First-principles data

Q: What does HSE06 give for KLi2NaI4 in I-42m?
A: The calculated band gap Eg is 4.81 eV.

Q: What does LDA give for GaSeF in C2/m?
A: The calculated band gap Eg is 2.00 eV.

Task: estimate the HSE03 result for tetragonal zircon BiVO4 in I41/amd.
Answer: calculated band gap Eg 3.48 eV

Q: What does SCAN0 give for Y2GeO5 in Cmc21 (-1% biaxial strain in the (001) plane)?
A: The calculated band gap Eg is 4.85 eV.